Calculated properties

Task: estimate the ωB97M-V//r2SCAN+rVV10 result for SiH2(NEt2)2 adsorbed on 4H-SiC(0001), with one OH on each top Si atom (coverage 0.56 × 10¹⁴ cm⁻², molecular state) (remark: not checked against measurements; an idealized termination).
Answer: adsorption energy (negative if bound) -0.73 eV

Q: What does B2GP-PLYP-D3(BJ)//ωB97X-D3(BJ) give for the CH₃CHF⁺ + CH₃ + 2e⁻ channel in electron ionization of gas-phase CH₃CHFCH₃ (parent molecule: 2-fluoropropane) (remark: this method's mean absolute error is over its lab check's limit)?
A: The thermochemical threshold energy at 0 K is 11.65 eV.